When SiMe3(OEt) adsorbed on bare β-Mo2N(001) (coverage 0.69 per nm², intact) is calculated with vdW-DF2 (remark: the surface is metastable, as it has a lower form), the shortest adsorbate–surface O–Mo distance is 2.52 Å.
When the etch step (*O)2SiF2 + COF2(g) → (*O)SiF3 + *OCOF (COF2 breaking the Si-O back bond; once the site has reacted with 1 HF) on α-cristobalite SiO2(101) with 4.9 single silanols per nm² (1.63 nm² cell) is calculated with HSE06-D3(BJ)//r²SCAN+rVV10 with a CCSD(T) cluster correction (remark: not checked against measurements), the pre-reaction adsorption energy (negative = favorable) is -0.40 eV and the E(product) − E(separated reactants) is -0.18 eV.
We ran transition-state theory on r²SCAN+rVV10 on the reaction N-H* + HfCl4 → N-HfCl3* + HCl at a full inhibitor layer of CF3COOH (bound by CF3COOH + NH2* → C2O2F3* + NH3; 3.4 per nm²), less one molecule per cell, on amorphous Si₃N₄ surface with 4.3 NH₂ nm⁻² and 4.3 NH nm⁻² (A = 1.16 nm², P = 10 Pa) (remark: not checked against measurements; its edge-sharing tetrahedra may be unusually reactive; one patch of a glass that a learned potential made; the slab has a lower form; with estimated vibrations) and found that its log10 of the net turnover frequency in s⁻¹ at 150 °C, neglecting competing reactions is 1.1, its log10 of the net turnover frequency in s⁻¹ at 250 °C, neglecting competing reactions is 0.6 and its log10 of the net turnover frequency in s⁻¹ at 350 °C, neglecting competing reactions is 0.4.
When gaseous RuCl is calculated with PBE0-D3(BJ) (remark: spin-orbit coupling is treated only roughly), the d_Ru-Cl (central atom-ligand bond) is 2.254 Å, the IAO partial charge of the central Ru atom is 0.51 e and the net atomic charge of the central ruthenium atom by Bader partitioning is 0.56 e.
When a free-standing 0.44 nm thick (111) film of Ir [Fm-3m] (2 atomic layers) is calculated with DFT-r2SCAN, the N(EF) is 1.39 states/(eV atom).
When the gas-phase reaction TaF5(NHMe2) → TaF5 + HNMe2 is calculated with a collision-limit estimate on ωB97M(2)//PBE0-D3(BJ) (remark: not checked against measurements), the log10 of an upper bound on the high-pressure rate constant in s⁻¹ at 200 °C is 1.7, the log10 of an upper bound on the high-pressure rate constant in s⁻¹ at 300 °C is 4.6 and the log10 of an upper bound on the high-pressure rate constant in s⁻¹ at 400 °C is 6.6.
When HfO₂:Si (Pca2₁, Si on 3.12% of cation sites) (no applied stress, one SQS realization with cell contents Hf₃₁SiO₆₄) is calculated with DFT-HSE06 (remark: not checked against measurements), the average high-frequency dielectric constant ε∞ is 4.38.
We ran PBE0-D3(BJ)//ωB97X-D3(BJ) on the gas-phase dissociative ionization e⁻ + Si2HCl5 → SiCl3SiHCl + Cl⁺ + 2 e⁻ (parent molecule: pentachlorodisilane) (remark: not checked against measurements) and found that its thermodynamic threshold energy at 0 K is 17.46 eV.
When the initial uptake of tricarbonyl(trimethylenemethane)ruthenium after the inhibitor acetylacetone (enol) (100 Pa; a layer with a one-molecule gap in each cell wherever it stays) on bare Mo(110) surface relative to amorphous SiO₂ with 4.1 OH nm⁻² (precursor pressure of 10 Pa) is calculated with transition-state theory on optB88-vdW//r²SCAN+rVV10 (no better than guessing on published processes) (remark: r2SCAN+rVV10 missed its lab check on sticking probabilities; first steps on ideal surfaces, not a film's selectivity; one patch of a glass that a learned potential made; the reference surface relaxed to a lower form; the slab has a lower form; this approach missed its lab check on selectivity; uptake on Mo(110) is rough), the log10 of the relative uptake rate on Mo(110) versus SiO₂ at 150 °C is -3.3.
When polar orthorhombic (Pca21) ZrO2 (stress-free, uniform polarization reversal through the tetragonal structure) is calculated with r²SCAN+rVV10, the VTS per cation is 33.97 Å³ and the theoretical energy gap (at the transition state) is 4.67 eV.
We ran DFT-r2SCAN on an O atom (bonded to 2 In and 1 Ga at 1.86 to 2.23 Å) in a-In–Ga–Zn–O with cation ratio In:Ga:Zn = 3:1:2 (undefected host, quenched structure no. 2) (remark: such values missed their lab check; a learned potential made the glass) and found that its ¹⁷O QCC (C_Q) is 6.77 MHz and its η (EFG) is 0.45.
We ran r²SCAN+rVV10 on the Ru/o-Hf₀.₅Zr₀.₅O₂/Ru stack in short circuit ((111)-oriented Pca2_1 film, (0001)-oriented metal) (6 cation planes thick, ordered alloy, hcp Ru strained to fit the film, abrupt single-domain model, polarization counted from cubic fluorite, with Nb in place of all the outermost cations and 1/2 O added for each outermost cation at its top interface, at the bottom electrode) (remark: this method missed its lab check; includes any change in the interface's bonding) and found that its ferroelectric modulation of the electron barrier height (polarisation away from minus towards the electrode) is -0.10 eV, its ΔφBn on switching P from pointing toward the electrode to pointing away from it, scaled to the thick-film limit is -0.09 eV and its effective screening length of the metal–ferroelectric interface is -0.013 Å.
We ran ωB97M-V//ωB97X-D3(BJ) on the gas-phase dissociation SOCl⁻ → SO + Cl⁻ (remark: not checked against measurements; a ground state's spin is unsure) and found that its 0 K dissociation energy is 0.60 eV.
When the gas-phase dissociative ionization e⁻ + GaCl(NEtMe) → GaCl⁺ + NEtMe + 2 e⁻ is calculated with CCSD(T)//ωB97X-D3(BJ) (remark: not checked against measurements), the thermodynamic threshold energy at 0 K is 10.84 eV.
We ran rev-vdW-DF2//r²SCAN+rVV10 on the reaction Al* + F* + C2H6(g) → Al(C2H5)* + HF(g) at the added Al atom (originally bonded to 5 F) on (01-12) face of α-AlF₃ after addition of one AlF₃ formula unit (1.92 nm² surface cell) (remark: not checked against measurements) and found that its ligand-uptake reaction energy is 1.81 eV.
When the protolytic elimination of H₂ from SiHCl₃ + HI to form SiCl₃I in the gas phase is calculated with transition-state theory with Eckart tunneling on r²SCAN-D4//ωB97X-D3(BJ) (remark: the same calculation in ωB97M-V missed its lab check on rates), the log₁₀[k∞(100 °C)/(cm³ molec⁻¹ s⁻¹)] is -36.0, the log₁₀[k∞(200 °C)/(cm³ molec⁻¹ s⁻¹)] is -31.2, the log₁₀[k∞(300 °C)/(cm³ molec⁻¹ s⁻¹)] is -28.0 and the log₁₀[k∞(400 °C)/(cm³ molec⁻¹ s⁻¹)] is -25.7.
When a Cl atom (bonded to 3 W of the surface) of reacted ClF3 (split into Cl (on W) and 3 × F (on W)) on pristine W(110) (surface concentration Γ = 0.88 nm⁻²) is calculated with PBEsol ΔSCF on r²SCAN+rVV10 geometries (remark: its lab check passed, but had no case like this; other products may be lower), the chlorine 2p3/2 electron binding energy below the Fermi level after calibration against a single experimental peak is 199.70 eV.
We ran harmonic transition-state theory on r²SCAN+rVV10//rev-vdW-DF2 on the reaction Rh(acac)(CO)2* → Rh(CO)2* + acac* on Rh(111) precovered with 5.1 H per nm² (1.57 nm² cell, acac: acetylacetonate) (remark: the same calculation in rev-vdW-DF2 missed its lab check on clean surfaces' barriers; DFT didn't follow the whole path; the slab's lower magnetic state isn't used; may be too fast, as any rise to the separated fragments isn't counted) and found that its log10(k1/s⁻¹), forward step, T = 200 °C is 2.9, its log10(k1/s⁻¹), forward step, T = 300 °C is 4.7, its log10(k1/s⁻¹), forward step, T = 400 °C is 6.0 and its log10 of the reactive sticking probability at 300 °C, assuming no blocking by the layer is 0.0.
We ran r²SCAN+rVV10 on O-deficient, Ni-doped monoclinic ZrO₂ (P21/c), 3.12% of cation sites holding Ni and 1.56% of O sites empty for charge neutrality (no applied stress, one SQS realization with cell contents Zr₃₁NiO₆₃) and found that its εr^S (static, mean) is 19.4, its minimum principal value of the static relative permittivity tensor at fixed strain is 16.2, its middle principal static relative permittivity at fixed strain is 20.3 and its largest principal static dielectric constant at fixed strain is 21.7.
When an undercoordinated Si atom with three O neighbours near the interface in model 3 of SiO₂ on Si(001) (3.6 Å into the amorphous SiO2 from interface 2, total charge 0, reaction: Si-H + H′2 → Si-H′ + HH′) is calculated with DFT-HSE06 (remark: one path at one site in one model; this method missed its lab check), the Ea (forward) is 2.34 eV, the energy of the transition state relative to the final state is 2.70 eV and the reaction energy is -0.36 eV.
When amorphous InGaZnO₄ (quenching rate = 270 K/ps) with one O atom replaced by F (EF = EC, relative to ½F₂ and ½O₂, O site bonded in the pristine host to Zn at 1.89, 1.95 and 2.10 Å and In at 2.17 Å) is calculated with HSE06 (relaxed in HSE06) (remark: a learned potential made the glass; not checked against measurements; one site in one model), the ΔEf (charge +1) is -0.51 eV.
When the removal of one fluorine atom from an isolated GaH₂F molecule to leave GaH₂ is calculated with B2GP-PLYP-D3(BJ)//ωB97X-D3(BJ) (remark: not checked against measurements), the bond dissociation energy at 0 K is 5.70 eV.
When wurtzite GaN with Gd on 33.3% of the cation sites (stress-free, one quasi-random Ga32Gd16N48 cell) is calculated with DFT-HSE06 (remark: this method missed its lab check; 4f levels left out), the theoretical energy gap (counting any defect levels) is 2.87 eV.
When the reaction O-H* + AlCl3 → O-AlCl2* + HCl (first ligand exchange) on Ge(100)-(2×1):OH,H with one OH and one H per dimer and the OH groups aligned along one side of the row (1.28 nm² surface cell) is calculated with transition-state theory on HSE06-D3(BJ)//r²SCAN+rVV10 (remark: r2SCAN+rVV10 missed its lab check on barriers; the products lie above the transition state), the log10 of the surface reaction rate constant in s⁻¹, starting from the adsorbed state, at 100 °C is 1.3, the log10 of the surface reaction rate constant in s⁻¹, starting from the adsorbed state, at 200 °C is 3.6, the log10 of the surface reaction rate constant in s⁻¹, starting from the adsorbed state, at 300 °C is 5.2 and the log10 of the surface reaction rate constant in s⁻¹, starting from the adsorbed state, at 400 °C is 6.3.